With PBE0-D3(BJ) on r²SCAN+rVV10 geometries, we obtain for one NH3 molecule in SiO2 in a low-density amorphous state (bottleneck of one cell, ring = 9 Si + 9 O, d(bottleneck center–nearest atom) = 2.58 Å in the unperturbed host, guest–host d_min = 2.24 Å for H···O) (remark: not checked against measurements; the glass is a bond-switching model) a barrier to permeation (highest point of the easiest path through the glass, relative to the free gas) of -0.16 eV and a barrier to diffusion (highest point of the easiest path through the glass, relative to the lowest site) of 0.67 eV.